DFT results

[r2SCAN meta-GGA] Ni2Al3 in P-3m1, interstitial Br, another low site, Br next to 6 Al and 1 Ni, host Ni displaced off the lattice sites, 0.78 Å from the nearest ideal Ni site (remark: not checked against measurements; the lowest interstitial has a host atom off its site, which may take a high barrier to reach): energy relative to r2SCAN's most stable site (Br next to 7 Al, host Ni displaced off the lattice sites), without zero-point energy = 0.07 eV